DFT results

Crystal & Symmetry & Functional & Result \\
\hline
BaIn2Se4 & Fddd & r²SCAN+rVV10 shifted to the HSE06 gap & long-wavelength refractive index 2.43; optical dielectric constant 5.90; index of refraction at 589 nm 2.62; long-wavelength refractive-index anisotropy 0.178; birefringence value (Δn) at λ = 589 nm 0.236; direct absorption onset at α = 1 μm⁻¹ 2.70 eV \\
SrAs2O4 & C2 & r²SCAN+rVV10 shifted to the HSE06 gap & long-wavelength refractive index 1.81; optical dielectric constant 3.27; index of refraction at 589 nm 1.84; long-wavelength refractive-index anisotropy 0.050; birefringence value (Δn) at λ = 589 nm 0.054; Abbe no. 33 \\